epsilon-InSe, -2.4% biaxial strain in the (0001) plane
functional: PET-OMAD-S+D3(BJ) (machine-learned potential)
lowest optical phonon at the zone centre (negative if imaginary): 12.44 cm⁻¹

indium gallium aluminum phosphide (InGaAlP3) in P3m1, -2.25% uniaxial strain along [1-100]
functional: RPBE
lowest optical phonon at the zone centre (negative if imaginary): 60.75 cm⁻¹

Ge3Si in P-4m2, -2% biaxial strain in the (100) plane
functional: LDA
lowest optical phonon at the zone centre (negative if imaginary): 82.70 cm⁻¹

ZrSiC2 in P63mc
functional: LDA
lowest optical phonon at the zone centre (negative if imaginary): 41.41 cm⁻¹

WSiC2 in P63mc, +3% biaxial strain in the (0001) plane
functional: r2SCAN
lowest optical phonon at the zone centre (negative if imaginary): 56.71 cm⁻¹

InGa3As2Sb2 in P3m1
functional: PET-MAD-S 1.6 (machine-learned potential)
lowest optical phonon at the zone centre (negative if imaginary): 33.96 cm⁻¹

LuNiP in F-43m
functional: PBE
lowest optical phonon at the zone centre (negative if imaginary): 202.8 cm⁻¹

hexagonal MoP, -3% uniaxial strain along [11-20], other dimensions held
functional: MACE-MPA-0 (machine-learned potential)
lowest optical phonon at the zone centre (negative if imaginary): 221.1 cm⁻¹

copper indium gallium oxide (Cu2InGaO4) in P-3m1, -1.2% uniaxial strain along [1-100]
functional: PBEsol
lowest optical phonon at the zone centre (negative if imaginary): 41.28 cm⁻¹

ordered PbS0.25Se0.75 in P4/mmm, -4.5% uniaxial strain along [001]
functional: PET-OMat-S (machine-learned potential)
lowest optical phonon at the zone centre (negative if imaginary): -41.02 cm⁻¹

CaF2-type CoSi2
functional: CHGNet 0.3.0 (machine-learned potential)
lowest optical phonon at the zone centre (negative if imaginary): 56.61 cm⁻¹

Be2RuPt in P4/mmm, +3.6% shear strain between [100] and [001]
functional: PBEsol
lowest optical phonon at the zone centre (negative if imaginary): 115.6 cm⁻¹

titanium gold carbide (Ti3AuC) in Pm-3m
functional: optB88-vdW
lowest optical phonon at the zone centre (negative if imaginary): 121.4 cm⁻¹

Ag2ZnO4 in I41/amd, on the lattice of Cu2ZnO4
functional: PBEsol
lowest optical phonon at the zone centre (negative if imaginary): 10.25 cm⁻¹

Ge3Hf3N8 in P-6
functional: PET-OMAD-S (machine-learned potential)
lowest optical phonon at the zone centre (negative if imaginary): 60.88 cm⁻¹

niobium rhenium molybdenum selenide (NbReMo2Se8) in Imm2
functional: GFN1-xTB (tight binding)
remark: doubtful: it relaxed to a cell whose proportions differ from the given one's by over 8%
lowest optical phonon at the zone centre (negative if imaginary): 17.86 cm⁻¹